Crystal	Symmetry	System	Theory	Remark	Result
dissociative electron attachment to gas-phase AlOBr yielding O⁻ and AlBr	-	-	B2GP-PLYP-D3(BJ)//ωB97X-D3(BJ)	not checked against measurements	0 K thermochemical limit for the reaction 3.03 eV
β-Si3N4(0001) surface with OH and NH densities of 6.0 and 6.0 nm⁻², respectively	-	reaction [C4H12NSi]* + Ru(tmm)(CO)3 → [C4H12NSi]Ru(tmm)(CO)2* + CO (Ru(tmm)(CO)3 = tricarbonyl(trimethylenemethane)ruthenium) at a full inhibitor layer of bis(dimethylamino)dimethylsilane (bound by SiMe2(NMe2)2 + H* → SiC4H12N* + C2H7N; 2.0 per nm²), less one molecule per cell,, 1.50 nm² surface unit cell, gas-phase pressure of 10 Pa	transition-state theory on r2SCAN+rVV10	not checked against measurements; an unconfirmed saddle; the slab has a lower form; with estimated vibrations	log10 of net reaction events per site per second at 150 °C, disregarding competing reactions -22.0; log10 of net reaction events per site per second at 250 °C, disregarding competing reactions -18.1; log10 of net reaction events per site per second at 350 °C, disregarding competing reactions -15.4
gaseous CoCp(NH3)	-	name: ammine(cyclopentadienyl)cobalt	B2GP-PLYP-D3(BJ)//ωB97X-D3(BJ)	not checked against measurements; a structure keeps a stray imaginary mode; the ion is at best metastable	VDE of the anionic complex of weakly interacting fragments 1.17 eV
Si-terminated tetragonal WSi2(112) surface with one Si atom at 2.5 Å depth replaced by C	-	-	rev-vdW-DF2	this method missed its lab check on pure metals	substitution energy of C for Si (C referenced to gas-phase CH4 minus 2 H2, Si to solid Si) 3.32 eV; segregation energy relative to the equivalent site 4.4 Å below the surface (negative if this site is favored) -1.10 eV
polar orthorhombic (Pca21) Hf0.5Zr0.5O2 with Ca on 3.12% of the cation sites and compensating vacancies on 1.56% of the O sites	-	in-plane cell vectors of the polar phase's (001) plane scaled by -2% biaxial strain, own orientation of lowest energy, one special quasi-random Zr16Hf15CaO63 cell	r2SCAN+rVV10	not checked against measurements	energy relative to the polar orthorhombic Pca2_1 film -25.0 meV per formula unit
amorphous InGaO_x (In/Ga = 2/1)	-	O atom (bonded to 4 In; 3.44 Å from the defect) at an O vacancy holding one H (charge +1; as H on metal; the missing O was bonded to 2 In and 1 Ga; nearest metals In at 2.0 Å, In at 2.1 Å, Ga at 2.8 Å, In at 3.1 Å and Ga at 3.2 Å)	HSE06 on r2SCAN geometries	such values missed their lab check; a learned potential made the glass; includes a lasting rearrangement of the glass	¹⁷O C_Q 2.91 MHz
intermetallic Al3Ir	P6_3/mmc	-	r2SCAN with spin–orbit coupling + Boltzmann transport	the same calculation in r2SCAN missed its lab check; the lattice has imaginary phonons at 295 K in one or more functionals	ρa(673 K), phonon-limited 64.2 μΩ-cm; c-axis phonon-limited resistivity at 673 K 77.3 μΩ-cm; phonon-limited electrical resistivity at 673 K, averaged over directions 68.0 μΩ-cm
SiH-Si + HF2⁻ reaction in water (Si–Si cleavage below the dimer, H-capped Si9 cluster of Si(100))	-	microsolvated by 3 additional H2O, c(etchant) = 1 mol/L, direct path without an adduct	ωB97M-V/SMD//B3LYP-D4	this method missed its lab check; a lower path may exist	gas-phase electronic energy term in the Gibbs free energy barrier ΔG‡ at 25 °C -24.3 kJ mol⁻¹; continuum solvation contribution to the Gibbs energy of activation at 25 °C 80.9 kJ mol⁻¹; ZPE contribution to ΔG‡ at 25 °C 2.0 kJ mol⁻¹; thermal enthalpy correction to ΔG‡ (excluding ZPE) at 25 °C 4.3 kJ mol⁻¹; −TΔS‡ at 25 °C 45.3 kJ mol⁻¹
non-crystalline In–Ga–Zn oxide with [In]:[Ga]:[Zn] = 1:2:1	-	O atom (bonded to 1 In, 1 Ga and 1 Zn; 2.99 Å from the defect) at an O vacancy holding two H (charge 0; as two H on metals; the missing O was bonded to 1 Ga and 3 Zn; nearest metals Zn at 1.7 Å, Zn at 1.9 Å, Zn at 1.9 Å, Ga at 2.4 Å and In at 3.5 Å)	LAK on r2SCAN geometries	such values missed their lab check; a learned potential made the glass; includes a lasting rearrangement of the glass	¹⁷O C_Q 4.47 MHz
Cu2O(100) with 5.6 bridging OH per nm² (a model of copper's native oxide)	-	reaction C6H11* + H2O → C6H12O + H* at a full inhibitor layer of 3-hexyne (bound by hexyne + H* → C6H11*; 2.8 per nm²), 1.43 nm² cell, gas at 10 Pa	transition-state theory on optB88-vdW//r2SCAN+rVV10	r2SCAN+rVV10 missed its lab check on layers' densities and losses; a higher saddle may lie on the way; with estimated vibrations	log10 of net reaction events per site per second at 150 °C, disregarding competing reactions -18.2; log10 of net reaction events per site per second at 250 °C, disregarding competing reactions -14.6; log10 of net reaction events per site per second at 350 °C, disregarding competing reactions -12.2; log10 of net reaction events per site per second at 450 °C, disregarding competing reactions -10.4
zincblende SiC	-	point defect Si_C, most stable geometry for each charge state	DFT-HSE06	not checked against measurements	hydrostatic strain-induced shift in formation energy for charge state q = 0 at ΔV/V = -1.5% 340 meV; hydrostatic strain-induced shift in formation energy for charge state q = 0 at ΔV/V = +1.5% -332 meV; formation energy shift for q = 0 under -2% in-plane biaxial strain on (001), energetically preferred orientation 599 meV; formation energy shift for q = 0 under +2% in-plane biaxial strain on (001), energetically preferred orientation -589 meV; formation energy at -1% strain under [110] uniaxial stress relative to the unstrained crystal, charge state 0, energetically most favourable orientation 157 meV; formation energy at +1% strain under [110] uniaxial stress relative to the unstrained crystal, charge state 0, energetically most favourable orientation -157 meV
reaction Ti(C6H6)2* → Ti(C6H6)* + C6H6* on Si-terminated C54-TiSi2(111) precovered with 17.6 Si per nm²	-	1.82 nm² surface supercell	rev-vdW-DF2	this method missed its lab check on clean surfaces' barriers; the layer is metastable; DFT didn't follow the whole path; the clean surface's cell may differ in width; the clean surface's value is doubtful	ΔEa,app (covered − clean), with gas-phase reference states -0.09 eV
beta-Ga2O3	C2/m	Cr on Ga's site, charge +2, spin 1/2, on the Ga site with 4 O at a mean 1.84 Å, about Cs symmetry, nucleus: Cr with 4 O at 1.67 to 1.71 Å, part of the defect and with the most spin	r2SCAN on HSE06 geometries	transition-metal guests' couplings missed their lab check; the orbital term is left out, and may be large; in a test radical the isotropic part was over 25% off the all-electron value	A_iso(⁵³Cr) 11.4 MHz; axial part (A∥ − A_iso)/2 of the ⁵³Cr hyperfine tensor -19.7 MHz
HfO2(-111) (monoclinic, hydroxylated, 2.3 terminal OH nm⁻² + 2.3 bridging OH nm⁻²)	-	surface Hf atom (bonded to 6 O, and to O of the adsorbate; 1.8 Å below the adsorbate-free surface's top heavy atom; one of 2 alike) beside reacted hexafluoroacetylacetone (enol) (split into C5HF6O2 (on Hf) and H (on O)), surface coverage 0.76 nm⁻²	PBEsol ΔSCF on r2SCAN+rVV10 geometries	its lab check passed, but had no case like this; its calibration, in a metal, may not carry over; other products may be lower; less sure for a transition metal in a compound	Hf 4f7/2 core ionization energy (relative to the vacuum level of the surface with no adsorbate, calibrated using one experimental peak) 21.11 eV
Xe–Tl pair (neutral atoms, isolated)	-	state: lowest found, energy reference: free atoms	scalar-relativistic PBE0	not checked against measurements	two-body interaction energy at 0.4 Å separation 9223.9 eV; two-body interaction energy at 0.45 Å separation 6482.6 eV; two-body interaction energy at 0.5 Å separation 4716.2 eV; two-body interaction energy at 0.6 Å separation 2651.9 eV; two-body interaction energy at 0.7 Å separation 1547.0 eV; two-body interaction energy at 0.8 Å separation 948.1 eV
intermetallic RhAl	Pm-3m	point defect O_i, P_H2O = P_H2 = 1 bar, solid solution only, compounds not considered	DFT-r2SCAN	not checked against measurements	log₁₀ solubility of O (O/host atomic ratio) at 100 °C -37.0; log₁₀ solubility of O (O/host atomic ratio) at 400 °C -21.2; log₁₀ solubility of O (O/host atomic ratio) at 800 °C -13.8
non-crystalline In–Ga–Zn oxide with [In]:[Ga]:[Zn] = 3:1:2	-	O atom (bonded to 2 In and 2 Zn at 1.95 to 2.21 Å), pristine, quenched model 6	DFT-r2SCAN	such values missed their lab check; a learned potential made the glass	¹⁷O C_Q 1.52 MHz; ηQ 0.45
Br–Hg pair (neutral atoms, isolated)	-	lowest state found, impact parameter b = 0, vs. Ecm	scalar-relativistic CCSD(T)	not checked against measurements	r_min at 1 eV 2.070 angstrom; r_min at 3 eV 1.933 angstrom; r_min at 10 eV 1.714 angstrom; r_min at 30 eV 1.472 angstrom; r_min at 100 eV 1.193 angstrom; r_min at 300 eV 0.952 angstrom
ZrO2 doped with 12.5% V (cation-site basis) in the polar orthorhombic Pca2_1 phase, with 3.12% cation vacancies (cation-site basis) as charge compensation	-	zero stress, single Zr27V4O64 SQS, single domain, axis 1 ∥ long axis, axis 3 ∥ P (fluorite reference)	DFT (LDA)	not checked against measurements	stiffness tensor element c11 282 GPa; stiffness tensor element c22 328 GPa; stiffness tensor element c33 333 GPa; stiffness tensor element c23 123 GPa; stiffness tensor element c13 96 GPa; stiffness tensor element c12 123 GPa
elementary step HfHNCl* → HfHN* + Cl* at the Hf/N-terminated (100) surface of HfN	-	-	r2SCAN+rVV10//rev-vdW-DF2	the same calculation in rev-vdW-DF2 missed its lab check; the program warned about an electronic state	activation barrier relative to the adsorbed reactant 0.82 eV
gaseous WH2F	-	name: fluorodihydridotungsten	B2GP-PLYP-D3(BJ)//ωB97X-D3(BJ)	the doublet is spin-contaminated, so the true gap may differ much	electronic energy of the doublet relative to the quartet 0.51 eV
gaseous NI2	-	name: nitrogen diiodide	ωB97X-D3(BJ)	-	ω_harm (mode 1 of 3, numbered by increasing wavenumber) 141 cm^-1; ω_harm (mode 2 of 3, numbered by increasing wavenumber) 510 cm^-1; ω_harm (mode 3 of 3, numbered by increasing wavenumber) 659 cm^-1
gas-phase dissociative ionization e⁻ + BMeI2 → BI2 + CH3⁺ + 2 e⁻	-	-	PBE0-D3(BJ)//ωB97X-D3(BJ)	not checked against measurements	0 K thermochemical limit for the reaction 14.26 eV
gaseous Nb(OMe)2	-	name: dimethoxoniobium	ωB97X-D3(BJ)	-	niobium–oxygen distance (centre to ligand) 1.890 angstrom; O-Nb-O bond angle 180 degrees